{"compound": "V-substituted SiGe (F-43m, 3.12% V occupancy on the Ge site, 7.3×10²⁰ cm⁻³)", "system": "non-SOC calculation, ordered alloy host at its undoped r2SCAN lattice constants, periodic neutral impurity array", "method": "r2SCAN", "remark": "not checked against measurements", "mean energy of the majority-spin V d level in the valence band (above the valence band edge) [eV]": -0.48, "bottom of the majority-spin V d level in the valence band (above the valence band edge) [eV]": -1.28, "top of the majority-spin V d level in the valence band (above the valence band edge) [eV]": -0.17, "filling of the majority-spin V d level in the valence band [%]": 99, "share on V of the majority-spin V d level in the valence band [%]": 57}